Computed values

formula  method  remark  activation barrier with respect to the separately adsorbed reactants [eV]
H* + TiF$_{2}$* → HF* + TiF* on Al-terminated Al$_{3}$Ti(110)  RPBE//rev-vdW-DF2  the saddle is only one stage's, and another may be higher; DFT didn't follow the whole path  1.93
elementary step HCOOH* + Br* → HCOO* + HBr* on Mo(110)  r2SCAN+rVV10//rev-vdW-DF2  the same calculation in rev-vdW-DF2 missed its lab check  1.56
elementary step CH$_{2}$C(O)CHC(CH)O* + O* → CH$_{2}$C(O)CHC(C)O* + OH* on Ru(10$\bar{1}$1)  rev-vdW-DF2  this method missed its lab check  1.53
I* + Si$_{2}$H$_{6}$* → HI* + SiH$_{3}$SiH$_{2}$* on Si-terminated TaSi$_{2}$(10$\bar{1}$2)  rev-vdW-DF2  this method missed its lab check; an adsorbate has partly split; the surface itself rearranges  1.32
the reaction TiBr2* + H* → TiBr* + HBr* on Al-terminated γ-TiAl(110)  optB88-vdW//rev-vdW-DF2  the same calculation in rev-vdW-DF2 missed its lab check  2.52
elementary step CH$_{3}$CH* + O* → CH$_{2}$CH* + OH* on Ir(111)  RPBE//rev-vdW-DF2  -  1.09
*Ta(NH)Cl + *H → *Ta(NH) + *HCl step over N-terminated ε-phase TaN(10$\bar{1}$1)  RPBE//rev-vdW-DF2  freeing the products takes more than this barrier; probably too high; only an estimate, as no saddle converged; a reactant or product has no intact minimum  3.32
surface reaction NH$_{2}$(ads) + O(ads) → NH(ads) + OH(ads) on N/Ti-terminated TiN(100)  r2SCAN+rVV10//rev-vdW-DF2  the same calculation in rev-vdW-DF2 missed its lab check  0.67
the reaction Si2H6* + F* → SiH3SiH2* + HF* on Si-terminated C49-TiSi2(021) (axes a < c < b)  rev-vdW-DF2  this method missed its lab check; a lower path, on which other bonds change too, may exist  1.38
reaction Ti(N(CH3)2)2* + H* → Ti(N(CH3)2)* + HN(CH3)2* on Si/Ti-terminated Ti5Si3(0001)  RPBE//rev-vdW-DF2  its magnetic state may differ from rev-vdW-DF2's; the program warned about an electronic state; the saddle is only one stage's, and another may be higher; DFT didn't follow the whole path  1.91
the reaction HI* + O* → OH* + I* on Co/Si-terminated CoSi(100)  optB88-vdW//rev-vdW-DF2  the same calculation in rev-vdW-DF2 missed its lab check  0.25
the reaction RhCl(PF3)2* + AlI3* → Rh(PF3)2* + AlClI3* on Al/Rh-terminated RhAl(110)  rev-vdW-DF2  this method missed its lab check; only an estimate, as no saddle converged; further bonds break past the saddle  0.33